HSE06 hybrid DFT run on corundum (Al2O3), Fe_i defect, charge 0, spin 1, about S6 symmetry, nucleus: Al with 6 O at 1.87 to 2.05 Å and 1 Fe at 2.13 Å, 2.13 Å from the atom with the most spin, mean of 2 alike (remark: the isotropic part lacks core polarization) finished: ²⁷Al principal hyperfine constant Aii (smallest in magnitude) = -62.4 MHz, ²⁷Al principal hyperfine constant Aii (middle in magnitude) = -63.3 MHz, ²⁷Al principal hyperfine constant Aii (largest in magnitude) = -63.3 MHz